DFT results

Crystal  Symmetry  Method  Result
cubic ordered Cs₀.₂₅Na₀.₇₅PbBr₃  Im-3  r2SCAN+rVV10  field gradient's asymmetry (Pb) 0.00; field gradient Vzz (Br) 15.6 ×10²¹ V/m²; field gradient's asymmetry (Br) 0.52; quadrupole coupling size (Br) 116 MHz; highest NQR line (Br) 60.6 MHz
triclinic C₁₀H₈N₆O₇  P-1  r2SCAN+rVV10  distance to the next valence band 0.00 eV